Calculated properties

- an O vacancy holding one H in amorphous In-Hf oxide (In:Hf = 5:1): hybrid DFT (HSE06) (remark: a learned potential made the glass; not checked against measurements; the RPA puts such levels lower in energy; leaves out sites that trap nothing; some of its traps are shallow in r2SCAN, and may ionise in a larger cell) standard deviation over sites of the transition level (+1/-1) 0.24 eV, standard deviation over sites of the transition level (+1/-1, after any downhill hop at each charge) 0.38 eV